DFT results

Calculations on the aqueous conversion of [Cu(C10H13N2O8)]⁻ (distorted octahedral, doublet, ligand bound by 2 amine N and 4 carboxyl O, protonated at carboxyl O) to [Cu(C10H13N2O8)(H2O)]⁻ (square pyramidal, doublet, ligand bound by 2 amine N and 2 carboxyl O, protonated at carboxyl O) (balanced by liquid water; ligand, in any protonation state: ethylenediaminetetraacetate) with LC-ωPBE-D3(BJ)/SMD//B3LYP-D4 with no outer waters (remark: not checked against measurements) yield a standard-state Gibbs free energy change (25 °C) of 17.6 kJ/mol.

With DFT (r2SCAN), we obtain for the Os_In defect in InP (N↑ − N↓ equivalent to 0 μB at q = +1 and 1 μB at q = 0) (remark: from an extrapolated curve; such barriers missed their lab check, and real ones can be far lower) a ΔEb for electron capture, q = +1 (classical, from potential energy curves along the configuration coordinate) of 0.01 eV.

With RPBE on rescaled rev-vdW-DF2 geometries, we obtain for subsurface interstitial O under the stepped Ir(211) surface (the most weakly bound atom of an adsorbed layer of 15.1 O atoms/nm² (11 per cell), with the others left on the surface, most stable site 2.15 to 4.3 Å deep) (remark: the same calculation in rev-vdW-DF2 missed its lab check on pure metals) an energy relative to adsorbed O of 2.05 eV.

With rev-vdW-DF2, we obtain for surface-bound Al(N(CH3)2)F2 on RuAl (110), Al/Ru-terminated (remark: this method missed its lab check) an E_ads (negative if bound) of -2.32 eV and a formation energy relative to Al(s), CH4(g), NH3(g), HF(g) and H2(g) of -3.31 eV.